Simulation summary

a-In–Ga–Zn–O with cation ratio In:Ga:Zn = 1:1:2, O atom (bonded to 2 Ga and 1 Zn; to 2 Ga without the defect; 3.07 Å from the defect) at an O vacancy (charge +2; the missing O was bonded to 1 In and 2 Zn; nearest metals Zn at 2.0 Å, Zn at 2.4 Å, In at 2.7 Å, Ga at 3.1 Å and Ga at 3.5 Å) by HSE06 on r²SCAN geometries (remark: such values missed their lab check; a learned potential made the glass) => ¹⁷O NMR quadrupolar coupling parameter C_Q 6.08 MHz
a-In–Ga–Zn–O with cation ratio In:Ga:Zn = 2:3:1, O atom (bonded to 2 In and 1 Ga; 3.18 Å from the defect) at an O vacancy with one H 2.0 Å away (charge -1; as H on metal; the missing O was bonded to 1 In and 2 Ga; the metals nearest to the vacant site are In at 1.5 Å, Ga at 2.0 Å, Ga at 2.6 Å, Zn at 3.3 Å and Ga at 3.4 Å) by HSE06 on r²SCAN geometries (remark: such values missed their lab check; a learned potential made the glass; it may ionize in a larger cell; metals trap two of the electrons, and in HSE06 such forms are almost never as stable as charge +1) => ¹⁷O NMR quadrupolar coupling parameter C_Q 5.60 MHz